Calculated properties

compound; symmetry; case; experiment; method; remark; result
tetragonal AlBN2; P-4m2; -2% biaxial strain parallel to (100); -; GGA-PBEsol; doubtful; hole mass (harmonic mean over directions) 0.743 m_e
orthorhombic tin hafnium nitride (SnHf2N4); Imma; -; -; GLLB-SC; -; hole mass (harmonic mean over directions) 0.700 m_e
trigonal Mg3SeTe2; P3m1; -; -; r²SCAN; -; hole mass (harmonic mean over directions) 0.616 m_e
Ga3InN4; P-43m; -; -; GGA-PBEsol; -; "hole mass (harmonic mean over directions) 0.278 m_e; shear modulus (Hill average) 87.55 GPa; Young's modulus (Hill average) 224.4 GPa; elastic constant C11 239.8 GPa; elastic constant C12 137.3 GPa"
tetragonal ordered Ga0.6Al0.4N; I-4m2; -; -; GGA-PBEsol; -; hole mass (harmonic mean over directions) 0.504 m_e
rhombohedral CGe; R-3m; at p = 4.5 GPa; -; LDA; -; hole mass (harmonic mean over directions) 0.696 m_e
rhombohedral CdO6Si2Zn; R3; -; -; GGA-PBEsol; doubtful; hole mass (harmonic mean over directions) 2.074 m_e
orthorhombic manganese telluride (MnTe); Cmc21; +0.75% uniaxial strain parallel to [010]; MnTe (hexagonal, P63/mmc): hole mass = 0.35 m_e (single crystal, 2.5e+17 carriers per cm³, 100 K, p-type, from thermopower and resistivity); GGA-PBEsol; doubtful; hole mass (harmonic mean over directions) 1.415 m_e
rhombohedral lead cadmium sulfide (PbCdS2); R3m; at p = 6 GPa; -; SCAN; -; hole mass (harmonic mean over directions) 0.689 m_e
rutile O2Ti; P42/mnm; -; O2Ti (anatase, I41/amd): hole mass = 0.8 m_e; GGA-PBEsol; -; hole mass (harmonic mean over directions) 2.896 m_e
Cd2Zn3S3Se2; R3m; -; -; WC; -; hole mass (harmonic mean over directions) 0.336 m_e
Li4TaBiNb2O12; R3; +1.5% uniaxial strain along [0001]; -; rev-vdW-DF2; -; hole mass (harmonic mean over directions) 2.244 m_e